First-principles data

Tantalum at an interstitial site (Ta_i) in baddeleyite-type hafnium oxide (total magnetic moment 0 μB for q = +1 and 1 μB for q = 0) was studied in HISS (remark: a lower electronic state was found; the host also self-traps holes; such values missed their lab check), where its PL band width W(0 K) for hole capture by the 0 state equals 0.38 eV.
Within ωB97M-V//ωB97X-D3(BJ), the gas-phase dissociative electron attachment e⁻ + SeMe(SiH3) → Se(SiH3)⁻ + CH3 (remark: not checked against measurements) is found to have a thermochemical threshold E_th(0 K) of 0.02 eV.
Within r²SCAN+rVV10, wurtzite Al0.75Sc0.25N doped with Si (6.25% of cation sites), charge-compensated by cation vacancies (2.08% of cation sites) ((0001)-oriented film at +1% biaxial strain, single Al32Sc12Si3N48 special quasirandom structure) is found to have an effective coordination number (ECN) of N of 3.6 and a d_mean(N), bond length of 1.920 angstrom.
Within PBEsol ΔSCF on r²SCAN geometries, a missing scandium atom (v_Sc) in cubic scandium oxide (charge -3, on the Sc site with 6 O at 2.12 Å, atom: O with 3 Sc at 1.97 to 2.08 Å, 2.4 Å from the defect) (remark: such values missed their lab check) is found to have an O 1s BE shift vs. pristine crystal of -1.31 eV.
The reaction OH* + HCOOH → O2CH* + H2O on methylated a-SiO2 slab modeling SiOCH, bearing 2.8 Si-CH3 groups and 1.4 OH groups per nm² (surface cell area 1.45 nm², p = 10 Pa) was studied in transition-state theory on r²SCAN+rVV10 (remark: this method missed its lab check on sticking probabilities; one patch of a glass that a learned potential made; the saddle covers only part of the step; the slab may have a lower form), where its activation energy of the reaction from the adsorbed state, from the local Arrhenius slope at 250 °C equals 0.85 eV, its log10(ν / s⁻¹) of the reaction out of the adsorbed state at 250 °C equals 11.4, its log10 of the forward rate constant from the adsorbed state (s⁻¹) at 250 °C equals 3.2, its base-10 logarithm of the reverse rate coefficient in s⁻¹ at 250 °C equals 6.7 and its log10 of the reaction probability at 250 °C equals -6.9.
CH2NH2* → CHNH2* + H* on the Al-terminated Al3Ti(110) surface was studied in RPBE//rev-vdW-DF2, where its reaction barrier measured from the adsorbed reactant equals 1.29 eV.
A C atom (in C4H10AlO; bonded to 3 H and C; one of 2 alike) of reacted AlMe2(OiPr) (split into C4H10AlO (on Rh) and CH3 (on Rh)) on clean Rh(111) (adsorbed at a surface density of 1.01 × 10¹⁴ per cm²) was studied in r²SCAN ΔSCF on r²SCAN+rVV10 geometries (remark: not checked against measurements; other products may be lower), where its core-level C 1s binding-energy shift (relative to C bonded to 3 H and C in gaseous AlMe2(OiPr), after adding the adsorbate-free surface's work function) equals -0.87 eV, its initial-state part of the C 1s shift (relative to C bonded to 3 H and C in gaseous AlMe2(OiPr), after adding the adsorbate-free surface's work function) equals 1.29 eV and its final-state (screening) part of the C 1s shift (relative to C bonded to 3 H and C in gaseous AlMe2(OiPr), after adding the adsorbate-free surface's work function) equals -2.16 eV.
Within DFT-PBEsol, wurtzite AlN with Lu on 33.3% of the cation sites (stress-free, one quasi-random Al32Lu16N48 cell, uniform polarization reversal through the layered hexagonal structure) (remark: not checked against measurements) is found to have a polarisation switching barrier of 130.6 meV per formula unit, an energy of the switched state referenced to the as-built state, dopants staying on the same sites of 1.8 meV per formula unit and a P_s along c (ΔP/2) of 108.0 μC/cm².
the AlH adsorbate on the Al/Sc-terminated Al3Sc(111) facet was studied in optB88-vdW//rev-vdW-DF2 (remark: the same calculation in rev-vdW-DF2 missed its lab check), where its energy of formation from Al(s) and H2(g) equals -0.22 eV.
gaseous CuCp(N2) (name: (cyclopentadienyl)(dinitrogen)copper) was studied in B2GP-PLYP-D3(BJ)//ωB97X-D3(BJ) (remark: not checked against measurements; the ion is at best metastable), where its EA_ad equals -0.26 eV and its VDE (anion) equals 0.58 eV.
the SiF3(OSiH3) + NH2OH reaction yielding SiF3(ONH2) + SiH3(OH) in water (non-ionized species at 1 mol·L⁻¹ in pure water, solvent not modeled explicitly) was studied in LC-ωPBE-D3(BJ)/SMD//B3LYP-D4 (remark: checked against only a few measurements), where its Gibbs free energy change for the reaction at 25 °C equals 24.5 kJ mol⁻¹.
Within r²SCAN ΔSCF on r²SCAN+rVV10 geometries, a surface W atom (bonded to 10 W, and to O and Mo of the adsorbate; level with the adsorbate-free surface's top heavy atom; one of 3 alike) beside the adsorbed product of the step MoO2Cl* → MoO2* + Cl* (earlier: MoO2Cl2 dissociates at its bond to Cl) on clean W(110) (adsorbed at a surface density of 0.88 × 10¹⁴ per cm²) (remark: its lab check passed, but had no case like this; the product may have lower forms) is found to have a W 4f7/2 binding energy (referenced to the Fermi level, calibrated to one measured line) of 31.25 eV, a ΔBE(W 4f7/2) vs. the substrate peak of -0.14 eV, a W 4f7/2 XPS shift due to initial-state effects, measured from the substrate's own peak of -0.12 eV and a core-hole screening contribution to the W 4f7/2 BE shift relative to the substrate signal of -0.02 eV.
Within ωB97X-D3(BJ), the gas-phase protolysis SiHCl3 + CH3CH(CH3)OH → SiHCl2OCH(CH3)2 + HCl is found to have a new Si–O bond length in the first product of 1.61 angstrom, a Mayer bond order of the first product's new silicon–oxygen bond of 1.27, a Hirshfeld atomic charge of silicon in product 1 of 0.41 e, an interatomic distance R(H-Cl) of the newly created bond in the second product of 1.28 angstrom and a H-Cl Mayer BO (bond formed, product 2) of 0.99.
Chemical (antisite) disorder in orthorhombic platinum silicide (space group No. 62) (chemical long-range order 0.90 on a scale from 0 for random to 1 for ordered) was studied in r²SCAN on PBEsol geometries (remark: the perfect host distorts too), where its g(E_F), electronic density of states per atom at the Fermi level equals 0.24 states/(eV atom) and its total energy per atom referenced to the perfect lattice equals 0.087 eV per atom.
cyclo[CH(SiH2)CHCHCHCH] adsorbed on Si-terminated C54-TiSi2(111) was studied in r²SCAN+rVV10//rev-vdW-DF2 (remark: the same calculation in rev-vdW-DF2 missed its lab check), where its reaction energy to form it from the gases SiH4, CH4 and H2 equals 6.02 eV.
Within DFT-r2SCAN, a Zn atom (bonded to 4 O at 1.91 to 2.00 Å) in amorphous Ga-Zn oxide (Ga:Zn = 1:2) (defect-free, quenched sample 2) (remark: such values missed their lab check; a learned potential made the glass) is found to have an electric quadrupole interaction constant C_Q(⁶⁷Zn) of -16.6 MHz and a η_Q of 0.62.
A Zn atom (bonded to 4 O; 3.35 Å from the defect) at interstitial H (charge +1; as a hydroxyl; nearest metals Zn at 2.5 Å, Zn at 2.6 Å, Ga at 2.7 Å, In at 2.7 Å and In at 2.9 Å) in amorphous In-Ga-Zn oxide (In:Ga:Zn = 2:2:1) was studied in LAK on r²SCAN geometries (remark: such values missed their lab check; a learned potential made the glass), where its electric quadrupole interaction constant C_Q(⁶⁷Zn) equals -19.7 MHz.
Within RPBE//rev-vdW-DF2, AlHBr2(a) → AlBr2(a) + H(a) on the Mo(110) facet is found to have a reaction barrier measured from the adsorbed reactant of 0.08 eV and an apparent activation barrier, referenced to the gas-phase reactant of -1.88 eV.
InGaZnO4 (R3m) with Sb on 25% of the Zn sites (3.1×10²¹ cm⁻³) (crystal with Ga and Zn in separate layers, periodic array of neutral dopants, at the undoped r2SCAN lattice, site symmetry m, no spin-orbit coupling) was studied in TASK on r²SCAN geometries (remark: not checked against measurements; its carriers are neither clearly free nor bound; the valence band edge is ill-defined), where its dopant-induced energy shift of the lowest-lying state split from the valence-band edge equals -0.902 eV, its SW of the lowest VBM sublevel equals 7 %, its ΔE on doping of the 2nd-lowest split VBM level equals -0.469 eV and its Bloch spectral weight of the second level of the split VBM in order of increasing energy equals 49 %.
V_O with added N near the a-Al2O3/a-SiO2 interface (within non-crystalline Al2O3, 1.2 Å from interface no. 1) was studied in DFT-r2SCAN (remark: one site in one model; shallow levels aren't counted; includes a wider rearrangement of the stack), where its most stable defect charge state with the Fermi energy at the amorphous Al2O3 valence-band edge equals 2 e and its equilibrium charge state at E_F = E_C in a-Al2O3 equals -1 e.
Al0.75Sc0.25N (wurtzite), Ca content 4.17% and Hf content 4.17% of cation sites (zero stress, single Al32Sc12Hf2Ca2N48 SQS, monodomain state) was studied in DFT-HSE06 (remark: not checked against measurements), where its elastic constant C11 equals 302 GPa, its elastic constant C12 equals 146 GPa, its elastic constant C13 equals 129 GPa, its elastic constant C33 equals 225 GPa and its elastic constant C44 equals 99 GPa.
Within binary-encounter-Bethe (BEB) theory on Hartree-Fock orbitals with an ωB97M-V threshold, gaseous SiFI (name: fluoroiodosilylene) (remark: not checked against measurements) is found to have a Maxwell-averaged electron ionisation rate coefficient ⟨σv⟩ at T_e = 2 eV of 4.4e-16 m³/s, a Maxwell-averaged electron ionisation rate coefficient ⟨σv⟩ at T_e = 3 eV of 3.2e-15 m³/s, a Maxwell-averaged electron ionisation rate coefficient ⟨σv⟩ at T_e = 5 eV of 1.8e-14 m³/s and a Maxwell-averaged electron ionisation rate coefficient ⟨σv⟩ at T_e = 10 eV of 7.8e-14 m³/s.
Within DFT-PBEsol, zb-AlN:Zr with Zr on 12.5% of cation sites and compensating cation vacancies on 4.17% (fully relaxed Al40Zr6N48 supercell, one special quasi-random structure) (remark: not checked against measurements) is found to have an a lattice parameter of 4.441 angstrom.
A C atom (in C5H15N2Si; bonded to 3 H and Si) of the adsorbed product of the step N-H* + SiMe2(NMe2)2 → N-SiMe(NMe2)2* + CH4 on NH2/NH-terminated β-Si3N4(0001) with 6.0 NH2 nm⁻² and 6.0 NH nm⁻² (adsorbed at a surface density of 0.67 × 10¹⁴ per cm²) was studied in r²SCAN ΔSCF on r²SCAN+rVV10 geometries (remark: not checked against measurements; the product may have lower forms), where its C 1s core-electron binding energy shift (ΔCEBE) from C with 3 H and one Si as bonded neighbors in an isolated Me2Si(NMe2)2 molecule equals -1.35 eV, its initial-state shift ΔE_init(C 1s) relative to C bonded to 3 H and Si in a free SiMe2(NMe2)2 molecule equals -0.37 eV and its relaxation part of the C 1s BE shift with respect to C bonded to 3 H and one Si in gas-phase BDMADMS equals -0.98 eV.
Within CCSD(T)//ωB97X-D3(BJ), the gas-phase dissociative ionization e⁻ + CF3CH=CF2 → CF3CCF2⁺ (rearranged) + H + 2 e⁻ (parent molecule: 1,1,3,3,3-pentafluoropropene) is found to have a thermochemical threshold E_th(0 K) of 12.93 eV.
An O atom (bonded to 2 In, 1 Ga and 1 Zn; 3.85 Å from the defect) at interstitial H (charge -1; as a hydroxyl; nearest metals Zn at 2.1 Å, In at 2.4 Å, Zn at 2.5 Å, Zn at 2.6 Å and Zn at 2.9 Å) in amorphous oxide with a metal composition of In:Ga:Zn = 5:1:6 was studied in HSE06 on r²SCAN geometries (remark: such values missed their lab check; a learned potential made the glass; the structure isn't a minimum in HSE06; it may ionize in a larger cell; metals trap two of the electrons, and in HSE06 such forms are almost never as stable as charge +1; includes a lasting rearrangement of the glass), where its ¹⁷O quadrupolar coupling constant C_Q equals -3.01 MHz.
the gas-phase reaction Zn(vinyl)Cl → ZnHCl + C2H2 was studied in r²SCAN-D4//PBE0-D3(BJ) (remark: not checked against measurements), where its ΔH‡ (298 K), one step equals 244.3 kJ mol⁻¹.
aqueous Si-O scission with F⁻ as the etching species (SiF3-OSi(OSiH3)3 cluster for SiO2) (explicit solvation by 3 further H2O, 1 mol dm⁻³ etchant, associative mechanism as an alternative to the lowest route found) was studied in r²SCAN-D4/SMD//B3LYP-D4 (remark: this method missed its lab check; rough, as a constrained structure stands in for a saddle), where its effective activation Gibbs energy at 25 °C (maximum rise above the lowest preceding minimum, reactants included) equals 34.3 kJ mol⁻¹.
wurtzite GaN doped with Si (6.25% of cation sites), charge-compensated by cation vacancies (2.08% of cation sites) (zero stress, single Ga44Si3N48 SQS, monodomain state) was studied in DFT-PBEsol (remark: the same calculation in r2SCAN+rVV10 missed its lab check), where its piezoelectric modulus d33 equals 2.8 pm/V, its piezoelectric modulus d31 equals -1.4 pm/V, its piezoelectric modulus d15 equals -3.3 pm/V and its d33,f (clamped film, along c) equals 2.10 pm/V.
An O atom (bonded to 1 Ga and 3 Zn; 3.64 Å from the defect) at an O vacancy (charge +2; the missing O was bonded to 2 In and 1 Ga; nearest metals In at 2.3 Å, In at 2.4 Å, Ga at 2.6 Å, Zn at 3.4 Å and Ga at 3.5 Å) in amorphous oxide with a metal composition of In:Ga:Zn = 3:1:2 was studied in DFT-r2SCAN (remark: such values missed their lab check; a learned potential made the glass), where its ¹⁷O quadrupolar coupling constant C_Q equals 0.77 MHz and its η_Q equals 0.24.
Within HISS, interstitial Ga in InGaZnO4 (space group P2/m) (with its cations ordered, net spin 0 μB at charge +3 and 1 μB at charge +2, in a metastable form at charge +3) (remark: the same atoms are lower as another defect; one charge is never the lowest (negative U); from an extrapolated curve; such barriers missed their lab check, and real ones can be far lower) is found to have a classical electron trapping barrier from configuration-coordinate potential energy curves, defect charge +3 before capture of 0.04 eV, a Marcus barrier for electron capture in charge state +3 of 0.06 eV and an E_b (Marcus), hole capture, q = +2 of 0.96 eV.
Within r²SCAN+rVV10, Hf0.5Zr0.5O2 in the tetragonal P42/nmc structure with Mg replacing 9.38% of the cations, charge-balanced by vacancies on 4.69% of the O sites (fully relaxed Zr15Hf14Mg3O61 supercell, one special quasi-random structure) is found to have a mean Born charge of magnesium of 2.29 e, a mean Born charge of hafnium of 5.15 e, a mean Born charge of zirconium of 5.27 e and a mean Born charge of oxygen of -2.59 e.